DFT results

Formula, Method, Remark, log10 of the thermal desorption rate constant k_des in s⁻¹ at 200 °C, log10 of the thermal desorption rate constant k_des in s⁻¹ at 300 °C, log10 of the thermal desorption rate constant k_des in s⁻¹ at 400 °C
MoOBr adsorbed on the Si-terminated (10-11) surface of hexagonal MoSi2, detailed balance with unit sticking on rev-vdW-DF2, this method missed its lab check on binding energies, -39.0, -28.9, -21.8